HfSnPtTe6 (P3m1) by DFT-LDA -> DOS within ~0.2 eV of EF 0.366 states/eV per atom
In2BiSb (P21/m) by HSE06 hybrid DFT (remark: doubtful) -> DOS within ~0.2 eV of EF 0.169 states/eV per atom
Ca2Cu3AlGa4 (P-4m2) by r2SCAN meta-GGA -> V/N 17.8 Å³ per atom
Nb3S2 (I4/mmm) by vdW-DF2 -> B0 63 GPa
AmOCl (P4/nmm), +1.5% uniaxial strain along [110] by DFT (PBEsol) (remark: doubtful) -> DOS within ~0.2 eV of EF 1.570 states/eV per atom, electron spin polarization in an energy window around EF 100 %
Ba2Sc2O5 (P4/mmm) by DFT (PBEsol) -> modulus of rigidity (Hill average) 47.33 GPa, Hill Young's modulus EH 125.1 GPa, C11 175.8 GPa, C12 142.9 GPa, C13 68.17 GPa
Zr4N3 (Cmmm), on the lattice of Ti4N3 by HSE06 hybrid DFT -> calculated band gap 0.00 eV
Y2Sc2O (P4/mmm) by MACE-MPA-0 (machine-learned potential) -> modulus of rigidity (Hill average) 46.93 GPa, Hill Young's modulus EH 116.4 GPa, C11 116.1 GPa, C12 49.50 GPa, C13 57.53 GPa, C33 111.1 GPa
Mg2RuH6 (Fm-3m) by HSE06 hybrid DFT -> V/N 7.9 Å³ per atom
La2NiCdO6 (R-3), on the lattice of La2NiZnO6 by r2SCAN meta-GGA -> mean NN distance 1.960 Å, Cd-site bond length averaged over the 6 nearest neighbours 2.128 Å
Cs2Cd2SbBi (P4mm) by TM -> V/N 36.4 Å³ per atom
Au5Ag4Sn (P3m1) by HISS -> DOS within ~0.2 eV of EF 0.221 states/eV per atom
MgZn3STe3 (Amm2) by PET-OMat-S (machine-learned potential) -> V/N 28.3 Å³ per atom
MnCo (Pm-3m), +4.5% uniaxial strain along [001] by WC -> magnetization M 2.00 μB/atom
CsRbMgH4 (Cmcm) by rVV10 -> calculated minimum direct band gap 3.276 eV
AgIn8 (I4/mmm) by PET-OMAD-S (machine-learned potential) -> V/N 24.3 Å³ per atom
Cs2NiRhS4 (P2/c), -3% uniaxial strain along [010] by DFT (PBEsol) -> DOS within ~0.4 eV of EF 0.417 states/eV per atom, electron spin polarization in an energy window around EF 42.37 %, largest atomic spin magnetic moment 0.584 μB, elastic strain energy 5.857 meV atom⁻¹, uniaxial normal stress (compression negative) -2.879 GPa
CdSc4Ir2 (R-3m) by HSE06 hybrid DFT -> calculated band gap 0.00 eV
BeHgGe2P4 (Aem2) by HSE06 hybrid DFT -> density ρ 5.023 g/cm^3, mean NN distance 2.289 Å, unit cell dimension a 7.694 Å, unit cell dimension b 7.691 Å, c-axis length 10.70 Å
HgInSbSe (R3m) by SevenNet-l3i5 (machine-learned potential) -> ΔEf -0.23 eV per atom
Y2NiPdSn (Imm2) by r2SCAN meta-GGA -> density ρ 7.322 g/cm^3, mean NN distance 2.698 Å, unit cell dimension a 4.411 Å, unit cell dimension b 8.257 Å, c-axis length 5.749 Å, Sn-site bond length averaged over the 4 nearest neighbours 2.734 Å
fcc NpH2, +1.6% biaxial strain in the (001) plane by DFT (PBEsol) (remark: not the ground state) -> magnetization M 1.28 μB/atom
CaMnO2 (P4/mmm), spins up-down-up-down by HSE06 hybrid DFT -> magnetization M 0.00 μB/atom
CaMgPb2P4 (Ama2) by AM05 (remark: doubtful: it includes the strain energy of another functional's geometry) -> ΔEf -0.06 eV per atom
Rh4CuNiAl6 (C2/m) by MACE-MPA-0 (machine-learned potential) -> B0 180 GPa
Cs4RbKAs2 (P-6m2), on the lattice of Cs4RbKSb2 by TPSS -> DOS within ~0.2 eV of EF 0.745 states/eV per atom
CoPtCu5 (Cm), +2% biaxial strain in the (001) plane by DFT (PBEsol) -> distance from Pt to its farthest first-shell neighbor 2.663 Å, out-of-plane strain ε⊥ for the (001) orientation -1.656 %
ZnPb4S3Se2 (I4/mmm) by HSE06 hybrid DFT -> ΔEf -0.55 eV per atom
KScO2 (P63/mmc), at 10 GPa by DFT (PBEsol) -> V/N 12.5 Å³ per atom
Ge3Cl8 (F-43c), at 6 GPa by rVV10 -> electron band mass 1.16 mₑ
NiHgC6N6 (Fm-3m) by SG4 -> electron band mass 1.48 mₑ
TiPt2Ni (I4/mmm) by DFT-LDA -> DOS within ~0.4 eV of EF 0.769 states/eV per atom